| crystal | space group | system | theory | result |
|---|---|---|---|---|
| Zr3PtRh2Zn3 | P-62m | - | TM | density of states within about 0.2 eV of the Fermi level 0.715 states/eV per atom |
| Mg3Zr2 | R-3m | +3% equibiaxial strain in (0001) | r²SCAN | density of states within about 0.2 eV of the Fermi level 0.561 states/eV per atom; energy relative to the unstrained cell 16.53 meV/atom; mean in-plane stress, positive in tension 3.726 GPa |
| AuPt2 | P-3m1 | with the lattice vectors of IrPt2 | PBEsol | density of states within about 0.2 eV of the Fermi level 1.165 states/eV per atom; mean Fermi velocity 4.238 10⁵ m/s |
| BaNbAuAs2 | I-4m2 | - | r²SCAN | density of states within about 0.2 eV of the Fermi level 0.839 states/eV per atom; Drude plasma energy (mean over directions) 2.463 eV; Drude plasma energy (in the basal plane) 2.695 eV; Drude plasma energy (along c) 1.914 eV; resistivity times mean free path, ρλ (mean over directions) 21.24 10⁻¹⁶ Ω m²; resistivity times mean free path, ρλ (in the basal plane) 18.29 10⁻¹⁶ Ω m² |
| MgPt2In | I4/mmm | (001) biaxial strain, ε_∥ = +3%, ε_⊥ = 0 | r2SCAN-L | density of states within about 0.2 eV of the Fermi level 0.443 states/eV per atom; mean Fermi velocity 6.788 10⁵ m/s; energy relative to the unstrained cell 26.13 meV/atom; mean in-plane stress, positive in tension 7.454 GPa |
| PdInNiSn2 | P3m1 | - | PBEsol | density of states within about 0.2 eV of the Fermi level 0.544 states/eV per atom; shear modulus (Hill average) 20.60 GPa; Young's modulus (Hill average) 57.91 GPa; elastic constant C11 125.5 GPa; elastic constant C12 94.95 GPa; elastic constant C13 84.92 GPa |
| ScInBiO2 | I4mm | -2.4% equibiaxial strain in (001) | revTPSS | density of states within about 0.2 eV of the Fermi level 0.192 states/eV per atom |
| Cu3O | P-31m | pressure: 12 GPa | PBEsol | density of states within about 0.2 eV of the Fermi level 0.224 states/eV per atom |
| Ti2VSi3 | Amm2 | - | TASK | density of states within about 0.2 eV of the Fermi level 0.499 states/eV per atom |
| In5N2PAs2 | R3m | - | r2SCAN-L | density of states within about 0.2 eV of the Fermi level 0.085 states/eV per atom |
| YSn | Cmcm | - | r2SCAN+rVV10 | density of states within about 0.2 eV of the Fermi level 0.503 states/eV per atom; mean Fermi velocity 4.968 10⁵ m/s |
| AgMgSn | I4mm | with the lattice vectors of AgInSn | HSE06 | density of states within about 0.2 eV of the Fermi level 0.378 states/eV per atom |